Calculated properties

Ta3AlC2 (space group P63/mmc) by LAK (remark: doubtful: it includes the strain energy of another functional's geometry) => heat of formation -0.64 eV/atom